{"formula": "Al0.1875Ga0.8125As/GaP0.6875Sb0.3125 on GaAs(001)", "xc": "HSE06+SOC", "conduction band discontinuity ΔEc (positive if higher in GaP₀.₆₈₇₅Sb₀.₃₁₂₅) [eV]": 0.196, "valence band discontinuity ΔEv (positive if higher in Al₀.₁₈₇₅Ga₀.₈₁₂₅As) [eV]": -0.274, "calculated band gap of Al₀.₁₈₇₅Ga₀.₈₁₂₅As [eV]": 1.53, "calculated band gap of GaP₀.₆₈₇₅Sb₀.₃₁₂₅ [eV]": 1.46}
{"formula": "Al₀.₂₅Ga₀.₇₅As₀.₆₈₇₅Sb₀.₃₁₂₅/Al₀.₈₁₂₅Ga₀.₁₈₇₅As₀.₆₈₇₅Sb₀.₃₁₂₅ heterostructure grown on AlAs₀.₆₈₇₅Sb₀.₃₁₂₅(001)", "xc": "HSE06+SOC", "conduction band discontinuity ΔEc (positive if higher in Al₀.₈₁₂₅Ga₀.₁₈₇₅As₀.₆₈₇₅Sb₀.₃₁₂₅) [eV]": 0.222, "valence band discontinuity ΔEv (positive if higher in Al₀.₂₅Ga₀.₇₅As₀.₆₈₇₅Sb₀.₃₁₂₅) [eV]": 0.264, "calculated band gap of Al₀.₂₅Ga₀.₇₅As₀.₆₈₇₅Sb₀.₃₁₂₅ [eV]": 1.11, "calculated band gap of Al₀.₈₁₂₅Ga₀.₁₈₇₅As₀.₆₈₇₅Sb₀.₃₁₂₅ [eV]": 1.60}
{"formula": "In₀.₃₁₂₅Al₀.₃₇₅Ga₀.₃₁₂₅As/In₀.₁₂₅Ga₀.₈₇₅As₀.₂₅P₀.₇₅ heterostructure grown on In₀.₁₂₅Al₀.₈₇₅As(001)", "xc": "HSE06+SOC", "conduction band discontinuity ΔEc (positive if higher in In₀.₁₂₅Ga₀.₈₇₅As₀.₂₅P₀.₇₅) [eV]": 0.166, "valence band discontinuity ΔEv (positive if higher in In₀.₃₁₂₅Al₀.₃₇₅Ga₀.₃₁₂₅As) [eV]": 0.0250, "calculated band gap of In₀.₃₁₂₅Al₀.₃₇₅Ga₀.₃₁₂₅As [eV]": 1.41, "calculated band gap of In₀.₁₂₅Ga₀.₈₇₅As₀.₂₅P₀.₇₅ [eV]": 1.61}
{"formula": "β-Al₀.₂₅In₀.₂₅Ga₁.₅O₃/β-Ga₁.₇₅Al₀.₂₅O₃ heterostructure grown on β-Al₀.₂₅In₀.₂₅Ga₁.₅O₃(010)", "xc": "a dielectric-dependent hybrid+SOC", "conduction band discontinuity ΔEc (positive if higher in β-Ga1.75Al0.25O3) [eV]": 0.208, "calculated band gap of β-Al₀.₂₅In₀.₂₅Ga₁.₅O₃ [eV]": 4.94, "calculated band gap of β-Ga1.75Al0.25O3 [eV]": 5.12}
{"formula": "Zn0.5Cd0.5Se/Hg0.375Cd0.375Mg0.25S0.625Se0.375 on InP(001)", "xc": "HSE06+SOC", "conduction band discontinuity ΔEc (positive if higher in Hg₀.₃₇₅Cd₀.₃₇₅Mg₀.₂₅S₀.₆₂₅Se₀.₃₇₅) [eV]": -0.433, "valence band discontinuity ΔEv (positive if higher in Zn₀.₅Cd₀.₅Se) [eV]": 0.207, "calculated band gap of Zn₀.₅Cd₀.₅Se [eV]": 1.75, "calculated band gap of Hg₀.₃₇₅Cd₀.₃₇₅Mg₀.₂₅S₀.₆₂₅Se₀.₃₇₅ [eV]": 1.52}
{"formula": "Mg₀.₉₃₇₅Cd₀.₀₆₂₅Se/InAs heterostructure grown on InAs(110)", "xc": "HSE06+SOC", "remark": "this method failed a lab check: barrier for electrons", "conduction band discontinuity ΔEc (positive if higher in InAs) [eV]": -1.15}
{"formula": "In0.25Al0.75As/Al0.25Ga0.75As on GaAs(001)", "xc": "HSE06+SOC", "conduction band discontinuity ΔEc (positive if higher in Al₀.₂₅Ga₀.₇₅As) [eV]": 0.00930, "valence band discontinuity ΔEv (positive if higher in In₀.₂₅Al₀.₇₅As) [eV]": -0.177, "calculated band gap of In₀.₂₅Al₀.₇₅As [eV]": 1.79, "calculated band gap of Al₀.₂₅Ga₀.₇₅As [eV]": 1.62}
{"formula": "AlP₀.₃₁₂₅As₀.₆₈₇₅/AlP₀.₉₃₇₅As₀.₀₆₂₅ heterostructure grown on GaAs(001)", "xc": "HSE06+SOC", "conduction band discontinuity ΔEc (positive if higher in AlP0.9375As0.0625) [eV]": -0.269, "valence band discontinuity ΔEv (positive if higher in AlP0.3125As0.6875) [eV]": 0.210, "calculated band gap of AlP0.3125As0.6875 [eV]": 1.93, "calculated band gap of AlP0.9375As0.0625 [eV]": 1.87}
{"formula": "GaSb/Ga₀.₄₃₇₅Al₀.₅₆₂₅Sb heterostructure grown on Al₀.₃₁₂₅Ga₀.₆₈₇₅Sb(001)", "xc": "HSE06+SOC", "conduction band discontinuity ΔEc (positive if higher in Ga0.4375Al0.5625Sb) [eV]": 0.410, "valence band discontinuity ΔEv (positive if higher in GaSb) [eV]": 0.269, "calculated band gap of GaSb [eV]": 0.557, "calculated band gap of Ga0.4375Al0.5625Sb [eV]": 1.24}
{"formula": "AlP₀.₃₁₂₅As₀.₆₈₇₅/Ga₀.₉₃₇₅Al₀.₀₆₂₅As heterostructure grown on GaAs(001)", "xc": "HSE06+SOC", "conduction band discontinuity ΔEc (positive if higher in Ga0.9375Al0.0625As) [eV]": 0.0942, "valence band discontinuity ΔEv (positive if higher in AlP0.3125As0.6875) [eV]": -0.650, "calculated band gap of AlP0.3125As0.6875 [eV]": 1.93, "calculated band gap of Ga0.9375Al0.0625As [eV]": 1.37}
{"formula": "β-Al0.75In0.25GaO3/β-Al0.75Ga1.25O3 on β-Ga2O3(001)", "xc": "a dielectric-dependent hybrid+SOC", "conduction band discontinuity ΔEc (positive if higher in β-Al₀.₇₅Ga₁.₂₅O₃) [eV]": 0.207, "calculated band gap of β-Al₀.₇₅In₀.₂₅GaO₃ [eV]": 5.50, "calculated band gap of β-Al₀.₇₅Ga₁.₂₅O₃ [eV]": 5.71}
{"formula": "BiSc₀.₂₅Ga₀.₇₅O₃/Y₀.₅La₀.₅ScO₃ heterostructure grown on KNbO₃(001)", "xc": "a dielectric-dependent hybrid+SOC", "remark": "this method failed a lab check: barrier for electrons", "conduction band discontinuity ΔEc (positive if higher in Y0.5La0.5ScO3) [eV]": 2.12}
{"formula": "GaAs/Al0.125Ga0.875As0.125P0.875 on GaAs(001)", "xc": "HSE06+SOC", "conduction band discontinuity ΔEc (positive if higher in Al₀.₁₂₅Ga₀.₈₇₅As₀.₁₂₅P₀.₈₇₅) [eV]": 0.0436, "valence band discontinuity ΔEv (positive if higher in GaAs) [eV]": 0.306, "calculated band gap of GaAs [eV]": 1.30, "calculated band gap of Al₀.₁₂₅Ga₀.₈₇₅As₀.₁₂₅P₀.₈₇₅ [eV]": 1.65}
{"formula": "Ge/Ga0.4375Al0.5625As heterostructure grown on Ga0.4375Al0.5625As(110)", "xc": "HSE06+SOC", "remark": "this method failed a lab check: barrier for electrons", "conduction band discontinuity ΔEc (positive if higher in Ga0.4375Al0.5625As) [eV]": 0.307}
{"formula": "Ge₀.₂₅Si₀.₇₅/Si heterostructure grown on Si(001)", "xc": "HSE06+SOC", "conduction band discontinuity ΔEc (positive if higher in Si) [eV]": -0.0772, "valence band discontinuity ΔEv (positive if higher in Ge0.25Si0.75) [eV]": 0.264, "calculated band gap of Ge0.25Si0.75 [eV]": 0.936, "calculated band gap of Si [eV]": 1.12, "observed": "the interface of Si with Si0.75Ge0.25: conduction band offset = 0 eV (in size, film, strained, on unstrained Si (y = 0), error 60 meV, in situ x-ray photoemission), valence band offset = 180 meV (Si0.75Ge0.25's edge is the higher, film, strained, on unstrained Si (y = 0), error 60 meV, in situ x-ray photoemission)"}
{"formula": "ZnTe/ZnTe₀.₆₈₇₅S₀.₃₁₂₅ heterostructure grown on InP(001)", "xc": "HSE06+SOC", "conduction band discontinuity ΔEc (positive if higher in ZnTe0.6875S0.3125) [eV]": -0.573, "valence band discontinuity ΔEv (positive if higher in ZnTe) [eV]": 0.304, "calculated band gap of ZnTe [eV]": 2.02, "calculated band gap of ZnTe0.6875S0.3125 [eV]": 1.75}